scalar-relativistic r2SCAN run on isolated system of one neutral copper atom and one neutral tungsten atom, lowest electronic state found, spin-unrestricted finished: expectation value of S² (0.35 Å apart) = 0.81, expectation value of S² (0.4 Å apart) = 0.76, expectation value of S² (0.45 Å apart) = 0.76, expectation value of S² (0.5 Å apart) = 3.76, expectation value of S² (0.6 Å apart) = 3.76, expectation value of S² (0.7 Å apart) = 3.77
r2SCAN+rVV10 run on amorphous-phase SiO2, one Kr atom, at one cell's bottleneck, in a ring of 7 Si and 7 O atoms, centred 2.11 Å from the nearest atom of the undisturbed glass, closest contact Kr to O 2.77 Å, at the transition state (remark: a learned potential made the glass) finished: Bader charge of Kr = 0.02 e, largest displacement of an atom of the glass = 0.75 Å, strain energy of the glass = 0.73 eV
rev-vdW-DF2 on r2SCAN+rVV10 geometries run on single Se atom on a pristine freestanding hexagonal SiO2 bilayer (remark: barely checked against measurements) finished: binding energy (at its deepest site, against the free atom, positive if bound) = 0.17 eV
RPBE on rescaled r2SCAN geometries run on TiSi2 (titanium disilicide) (No. 70), freestanding 1.07-nm-thick (001)-oriented thin film, with a the shortest axis and c the longest, 5 atomic layers, with 5.1 F atoms/nm² adsorbed in an ordered layer on the top face (remark: not checked against measurements) finished: adsorption energy per F atom (against ½ F2, negative if bound, without zero-point energy) = -4.25 eV
r2SCAN run on one N atom replacing one O atom in amorphous In-Ga oxide (In:Ga atomic ratio 2:1) (remark: a learned potential made the glass; not checked against measurements, and a related check on crystals missed; a single hole may be bound too weakly) finished: standard deviation over sites of the transition level (+1/0) = 0.45 eV, standard deviation over sites of the transition level (0/-1) = 0.24 eV, standard deviation over sites of the transition level above valence band (+1/0) = 0.41 eV, standard deviation over sites of the transition level above valence band (0/-1) = 0.28 eV
ωB97M-V//PBE0-D3(BJ) run on gas-phase reaction [SnI2]2 → 2 SnI2 finished: dissociation enthalpy at 298 K = 106.9 kJ/mol, Gibbs energy of reaction at 298 K and 1 bar = 53 kJ/mol, Gibbs energy of reaction at 500 K and 1 bar = 13 kJ/mol, Gibbs energy of reaction at 700 K and 1 bar = -28 kJ/mol
a mean-field microkinetic model on r2SCAN+rVV10//rev-vdW-DF2 (worse than guessing on published processes) run on thermal ALD of Ir on Ir(111) from Ir(Me-amd)(CO)2, then chd, doses: 10 Pa for 2 s then 100 Pa for 10 s, with 5 s purges, Me-amd: N,N'-dimethylacetamidinate, chd: 1,3-cyclohexadiene (remark: this model missed its lab check; the model has no sink for the precursor's carbon, so any that stays limits growth; no growth of Ir; that may be false, as this functional puts deposition too far uphill; the cycles swing, perhaps falsely, and their mean is taken) finished: net Ir growth per cycle (100 °C) = 0.050 atoms/nm²
HSE06 run on vacant O site in a stack of non-crystalline Al2O3 between Mo(110) contacts, 2.5 Å from the electrode's outer plane at interface 2, at a site bonded to 2 Al + 1 Mo, 8.9×10¹³ per cm² (remark: one site in one model; not checked against measurements) finished: formation energy at the electrode's Fermi level (against O2 molecules) = 5.33 eV, scavenging energy to move this site's O into the electrode (negative if favourable) (between the electrode's inner atoms) = 4.92 eV, energy to move this site's O to the nearer interface (negative if favourable) = 1.61 eV